According to r²SCAN+rVV10, Hf3InB4 in P-6m2, No. 187 (partner: Al(111)) has a DFT (r2SCAN+rVV10) work of adhesion to the aluminum (111) surface of 3.65 J m-2 and a ratio of work of adhesion to work of cohesion for the interface with Al(111) (DFT, r2SCAN+rVV10) of 1.66.